Computed values

1. AlInTe₂S [Cm, No. 8]: PBEsol+D3(BJ) excess enthalpy over a mechanical mixture of Cmc21 InAlS₃ and Cmc21 InAlTe₃ 44.93 meV/atom